{"compound": "tetragonal HfSiS (001) grown on rock-salt LiH (100)", "method": "r2SCAN+rVV10", "shortest film–substrate distance [Å]": 2.77, "interface dipole barrier [eV]": 0.294}
{"compound": "hexagonal WN (0001) grown on fergusonite GdNbO4 (110)", "method": "r2SCAN+rVV10", "shortest film–substrate distance [Å]": 1.87, "interface dipole barrier [eV]": 3.18}
{"compound": "monoclinic Pd5B2 (100) grown on antifluorite K2Te (111)", "method": "r2SCAN+rVV10", "shortest film–substrate distance [Å]": 2.74, "interface dipole barrier [eV]": 2.89}
{"compound": "marcasite-type NiSb2 (110) grown on antifluorite K2Te (110)", "method": "r2SCAN+rVV10", "shortest film–substrate distance [Å]": 3.00, "interface dipole barrier [eV]": 1.74}
{"compound": "cubic Li2Se (110) grown on tetragonal Pb2ZrTiO6 (100) [perovskite (110)], lattice match 2", "method": "r2SCAN+rVV10", "shortest film–substrate distance [Å]": 1.86}
{"compound": "β-W (100) grown on monoclinic InTaO4 (010)", "method": "r2SCAN+rVV10", "shortest film–substrate distance [Å]": 2.06, "interface dipole barrier [eV]": 0.204}
{"compound": "hexagonal Dy (10-10) grown on rock-salt LiF (100)", "method": "r2SCAN+rVV10", "shortest film–substrate distance [Å]": 2.35, "interface dipole barrier [eV]": 1.93}
{"compound": "cubic ScPt (110) grown on cation-ordered rock-salt Li3NbO4 (110)", "method": "r2SCAN+rVV10", "shortest film–substrate distance [Å]": 1.97, "interface dipole barrier [eV]": 0.678}
{"compound": "Fm-3m Cu(100) on Pbam PbZrO3(001)", "method": "r2SCAN+rVV10", "shortest film–substrate distance [Å]": 1.99, "interface dipole barrier [eV]": 1.47}
{"compound": "P63/mmc Cd(0001) on F-43m BP(110)", "method": "r2SCAN+rVV10", "shortest film–substrate distance [Å]": 2.36, "interface dipole barrier [eV]": -1.66}
{"compound": "fcc Rh (100) grown on cubic BaO (100)", "method": "r2SCAN+rVV10", "shortest film–substrate distance [Å]": 2.22, "interface dipole barrier [eV]": 3.53}
{"compound": "fcc Al (111) grown on cubic RbBr (100)", "method": "r2SCAN+rVV10", "shortest film–substrate distance [Å]": 3.36, "interface dipole barrier [eV]": 0.762}